compound  space group  case  functional  near-Fermi-level density of states (DOS, window half-width ≈ 0.2 eV) [states/eV per atom]
PdIr2Y4 (0001)  R-3m, #166  15.6 Å film  HSE06  0.491